DFT results

formula	space group	case	method	remark	result
polar orthorhombic (Pca21) Hf0.5Zr0.5O2 with Sc on 3.12% of the cation sites and Ta on 3.12% of the cation sites	-	stress-free, one quasi-random Hf15Zr15ScTaO64 cell, single domain, axis 1 the long one and 3 along the polarization as counted from fluorite	DFT (LDA)	not checked against measurements	e33 piezoelectric coefficient -1.60 C/m²; e31 piezoelectric coefficient -1.29 C/m²; e32 piezoelectric coefficient -1.52 C/m²; e15 piezoelectric coefficient -0.19 C/m²; e24 piezoelectric coefficient 0.74 C/m²
gaseous ZnMe2(SMe2)	-	name: (dimethyl sulfide)dimethylzinc	r²SCAN-D4//ωB97X-D3(BJ)	not checked against measurements; the ion is at best metastable	E(neutral) − E(anion) at the optimised anion geometry (weakly bound fragments) 3.13 eV
wurtzite Ga0.75Sc0.25N doped with 2.08% In on the cation sites	-	0 GPa, Ga35Sc12InN48 quasirandom supercell, single configuration	r²SCAN+rVV10	this method missed its lab check	in-plane optical dielectric constant (perpendicular to c) 5.71; ion-clamped dielectric constant parallel to c 5.86
hydroxylated monoclinic ZrO2(-111), with 2.3 terminal OH, 2.3 bridging OH and 2.3 H2O per nm²	-	reaction O-H* + GaMe3 → O-GaMe2* + CH4 (first ligand exchange), surface supercell of 1.33 nm²	r²SCAN+rVV10	not checked against measurements	energy change on going from the separated reactants to the separated products -2.05 eV; reaction energy from separated reactants to adsorbed products, before desorption -2.34 eV; energy of desorption of the gaseous product 0.29 eV
amorphous In-Ga-Zn oxide (In:Ga:Zn = 1:3:6)	-	Ga atom (bonded to 4 O; 3.27 Å from the defect) at interstitial H (charge -1; as H on metal; nearest metals Zn at 1.6 Å, Ga at 2.4 Å, Zn at 2.8 Å, Zn at 2.9 Å and Zn at 3.0 Å)	HSE06 on r²SCAN geometries	such values missed their lab check; a learned potential made the glass; usually not the lowest form at this charge	gallium-71 quadrupolar coupling C_Q 15.8 MHz
IGZO	No. 160	Mg substitutional on Ga, optimal growth conditions for doping, Mg at -4.85 eV and Ga at -3.76 eV on a chemical-potential scale where the pure elements are 0	r²SCAN with HSE06 band edges + a polaron self-interaction correction	not checked against measurements	formation energy E_f of the defect with charge 0 for a Fermi level at the top of the valence band 1.49 eV
pristine (0001) face of the α polymorph of Al2O3	-	ordered monolayer of the phosphonic acid C12H24F3O3P (R-PO(OH)2 → RPO3H* + H*, R = 12,12,12-trifluorododecyl, H* on a surface anion), grafting density 3.41 molecules/nm², 2 per simulation cell	rev-vdW-DF2	this kind of calculation missed its lab check; protons moved, so the layer isn't quite the equation's product; includes a rearrangement of the surface	molecular layer thickness, taken as the vertical distance from the uncoated surface's top atom to the layer's top atom, H not counted 14.0 angstrom
gas-phase reaction Ga(OtBu)3 + H2O → Ga(OH)(OtBu)2 + tBuOH	-	-	ωB97M-V//PBE0-D3(BJ)	not checked against measurements; the saddle lies below the separated products; the reactants first form a complex; the barrier from the reactants' complex may be much higher	single-step enthalpy of the transition state relative to separated reactants at 298 K -35.6 kJ mol⁻¹; ΔG‡ (298 K, 1 bar), one step, relative to separated reactants 9 kJ mol⁻¹; ΔG‡ (500 K, 1 bar), one step, relative to separated reactants 40 kJ mol⁻¹; ΔG‡ (700 K, 1 bar), one step, relative to separated reactants 70 kJ mol⁻¹
the gas-phase dissociative ionization e⁻ + P(CF3) → P⁺ + CF3 + 2 e⁻	-	-	B2GP-PLYP-D3(BJ)//ωB97X-D3(BJ)	not checked against measurements	0 K thermochemical threshold energy 12.88 eV
4-layer-thick MoS2 nanosheet with AbA-CaC-BcB-CbC stacking order	-	stacking sequence read from the bottom up, capital letters denote anions	HSE06 on r²SCAN+rVV10 geometries	not checked against measurements	valence-band maximum (VBM) at Γ vs. vacuum above the slab -5.739 eV; layer 1 contribution to the VBM (layers counted from the bottom) 18 %; layer 2 contribution to the VBM (layers counted from the bottom) 48 %; layer 3 contribution to the VBM (layers counted from the bottom) 29 %; layer 4 contribution to the VBM (layers counted from the bottom) 5 %; conduction band minimum at K relative to the top vacuum level -4.214 eV
one Co atom on free-standing monolayer 1T-ZrS2 with two S vacancies, one in each face and as close as they can be	-	-	RPBE on r²SCAN+rVV10 geometries	not checked against measurements; the empty opening is metastable	penetration barrier through the sheet from the landing site 1.66 eV
calcium difluoride	No. 225	interstitial H diffusion, path: the lowest for long-range travel, charge -1	DFT-r2SCAN	a rival form or path lies close; not checked against measurements	pressure derivative of the migration barrier, dE_m/dP 4.4 Å^3; rate of change of the diffusion barrier with equibiaxial tensile strain in the (001) plane, lowest value over orientations -61 meV/%; strain derivative of the migration barrier for biaxial strain in the (001) plane (tensile positive), maximum over orientations -22 meV/%; min. dE_m/dε over orientations (uniaxial stress ∥ [110], tensile ε > 0) -24 meV/%; maximum strain derivative of the migration barrier over orientations, uniaxial stress along [110] (tensile strain positive) -1 meV/%